Computed values

With PBE, we obtain for β-Mn2V2O7 (C2/m, No. 12) (+2.4% [010] uniaxial strain, lateral dimensions fixed) a net magnetic moment of 0.91 μB per atom.
With PBE, we obtain for trigonal V3S4Se2 (P-3m1, No. 164) a net magnetic moment of 0.19 μB per atom.
With PBEsol, we obtain for tetragonal Pb2TiTaO6 (lead titanium tantalum oxide) (P4/mmm, No. 123) ([110] axis strained uniaxially by +1.6%) (remark: doubtful) a net magnetic moment of 0.00 μB per atom.
With LDA, we obtain for rhombohedral MgCuPI (R3m, No. 160) a net magnetic moment of 0.00 μB per atom.
Calculations on EuRh2As2 (I4/mmm) (on the lattice of EuFe2As2) with PBE yield a net magnetic moment of 1.37 μB per atom.
With r2SCAN, we obtain for orthorhombic Na2Mn2F7 (sodium manganese fluoride) (Imm2, No. 44) a net magnetic moment of 0.82 μB per atom.
Calculations on tetragonal K2CoNiF6 (potassium cobalt nickel fluoride) (P4/mmm, No. 123) with PBEsol (remark: doubtful: the run may have ended in a false, metastable or unconverged electronic or spin state) yield a net magnetic moment of 0.34 μB per atom.
Calculations on hexagonal Ni-Al compound NiAl (P-6m2, No. 187) (keeping the NiPt lattice) with LAK yield a net magnetic moment of 0.00 μB per atom.